Simulation summary

Formula  Symmetry  Functional  Result
Hf2CoGa3  Cm  r2SCAN meta-GGA  mean Bader atomic volume of hafnium 14.8 Å³; mean Bader atomic volume of cobalt 15.8 Å³; mean Bader atomic volume of gallium 17.2 Å³
ScInWO6  P-31c  r2SCAN meta-GGA  E above hull 34 meV per atom; E_coh 6.09 eV/atom; calculated density 6.80 g/cc; ΔEf with SOC -2.595 eV/atom